Calculated properties

- Zr3Ti6CN2 (C2/m, monoclinic), (001) plane strained biaxially by +0.8%: PET-MAD-S 1.6 (machine-learned potential) (remark: without LO-TO splitting) maximum zone-center phonon frequency (no LO-TO splitting) 629 cm^-1
- ZnCdCl4 (P222_1, orthorhombic): HSE06 hybrid DFT calculated minimum vertical band gap 4.969 eV